DFT results

crystal, space group, theory, remark, heat of formation [eV atom⁻¹]
Cd2Ge2BiAs3, C2, PET-MAD-S 1.6 (machine-learned potential), -, -0.05
ZrPt2Ge3, Pm, PBEsol, -, -0.39
Ag2CuIn, Imm2, PBEsol, -, 0.01
Ag2AlBSe4, I-4, LDA, doubtful: it includes the strain energy of another functional's geometry, -0.30
half-Heusler HfRhAs, F-43m, RPA@r2SCAN, -, -1.01
Na3CrMo2O6, C2/m, vdW-DF-C09, not the ground state; doubtful: it includes the strain energy of another functional's geometry, -2.01
SmAs2O4Br, P4/mmm, r2SCAN, -, -1.69
TiRuC, Pmn21, WC, doubtful: it includes the strain energy of another functional's geometry, -0.49
MoRh2Cu, I4/mmm, r2SCAN, -, -0.14
TaNb3N4O4, Cm, r2SCAN, -, -1.98
Cu2Sn2AsBiSb2, C2, r2SCAN+SOC, doubtful: it includes the strain energy of another functional's geometry, 0.07
NiAl2, Immm, HSE06, -, -0.45